DFT results

MgCuSnS4 (Imma), neutral S-on-Cu antisite, 28-atom cell, from the pure elements; r2SCAN-L (remark: doubtful: it includes the strain energy of another functional's geometry); formation energy 1.69 eV
CuAl2O4 (Fd-3m), neutral copper antisite on the aluminum site, 28-atom supercell, referenced to the pure elements; MACE-MPA-0 (machine-learned potential); formation energy 6.37 eV
VCu5Al2 (Pmmm), neutral aluminum vacancy (site 2 of 2), 32-atom supercell, referenced to the pure elements; DFT-HSE06 (remark: doubtful: it includes the strain energy of another functional's geometry); formation energy 2.43 eV
BaMg11Zn (P-1), neutral Zn-on-Mg antisite (next to 2 Ba, 9 Mg and 1 Zn), 26-atom cell, from the pure elements; r2SCAN+rVV10 (remark: doubtful: it includes the strain energy of another functional's geometry); formation energy 0.04 eV
Y3PdAl5 (P31m), neutral yttrium antisite on the aluminum site (9-fold site), 27-atom supercell, referenced to the pure elements; vdW-DF2 (remark: doubtful: it includes the strain energy of another functional's geometry); formation energy 3.36 eV
Mg2Ge (P31m), neutral hydrogen interstitial defect, Ge-rich case, periodic cell with 27 atoms; DFT-r2SCAN; formation energy 0.38 eV
NiGe2 (Fm-3m), neutral carbon interstitial defect, Ni-rich case, periodic cell with 24 atoms; DFT-PBEsol; formation energy 4.07 eV
HgZn3STe3 (P3m1), neutral Zn vacancy (next to 4 Te), 32-atom cell, from the pure elements; DFT-PBEsol (remark: doubtful); formation energy 1.37 eV
LiPd2 (Fd-3m), neutral palladium antisite on the lithium site, Li-rich case, periodic cell with 24 atoms; WC (remark: doubtful: it includes the strain energy of another functional's geometry); formation energy 1.78 eV
HfZrSn2S8 (P2/m), neutral copper interstitial defect, 24-atom supercell, referenced to the pure elements; r2SCAN+D3(BJ); formation energy -0.41 eV
In5GaAl2As8 (Pm), neutral indium vacancy (site 5 of 5), 32-atom supercell, referenced to the pure elements; TM (remark: doubtful: it includes the strain energy of another functional's geometry); formation energy 3.14 eV
Al3B2N5 (R3m), neutral N vacancy (site 2 of 5), 40-atom cell, from the pure elements; WC (remark: doubtful: it includes the strain energy of another functional's geometry); formation energy 4.76 eV